Simulation summary

a shorted capacitor of wurtzite Al0.67Sc0.33N (0001) between Pt(111) electrodes, 8 cation planes thick, ordered alloy with zigzag chains of the rarer cation, fcc Pt strained to fit the film, abrupt single-domain model, with Al in place of the metal of the electrode's first plane at its top interface, polarized toward the top interface, planes counted from the interface that the polarization points away from
functional: r²SCAN+rVV10
remark: not checked against measurements; an electrode reconstructed
local cation–anion polar displacement normal to the interface at cation plane 7: 0.48 Å
local cation–anion polar displacement normal to the interface at cation plane 8: 0.53 Å

hexagonal wurtzite Al0.67Sc0.33N(0001) slab between the Ta-terminated (111) surfaces of two TaN electrodes shorted together, 8 cation planes thick, ordered alloy with zigzag chains of the rarer cation, rock-salt TaN strained to fit the film, abrupt single-domain model, polarized from bottom to top, with one N vacancy in the outermost layer at the bottom interface, one per 55 Å², neutral cell, planes counted from the interface that the polarization points away from
functional: r²SCAN+rVV10
remark: not checked against measurements; the electrode is strained by up to 5.4%; an electrode reconstructed
local cation–anion polar displacement normal to the interface at cation plane 7: 0.49 Å
local cation–anion polar displacement normal to the interface at cation plane 8: 0.46 Å